[transition-state theory on optB88-vdW//r²SCAN+rVV10 (no better than guessing on published processes)] bare W(110) versus amorphous Si3N4 with 4.3 NH2 and 4.3 NH per nm², initial uptake of HfCl4 after the inhibitor butanoic acid (100 Pa; a layer with a one-molecule gap in each cell wherever it stays), precursor at 10 Pa (remark: r2SCAN+rVV10 missed its lab check on sticking probabilities; first steps on ideal surfaces, not a film's selectivity; one patch of a glass that a learned potential made; the limits are for a further step that takes 1 s or no time; the slab has a lower form; this approach missed its lab check on selectivity; uptake on W(110) is rough): lower bound on log10(r_uptake on W(110) / r_uptake on Si3N4) at 150 °C = 0.0, lower bound on log10(r_uptake on W(110) / r_uptake on Si3N4) at 250 °C = 0.0, upper limit of log10 of the uptake rate on W(110) over that on Si3N4 at 150 °C = 6.5, upper limit of log10 of the uptake rate on W(110) over that on Si3N4 at 250 °C = 6.2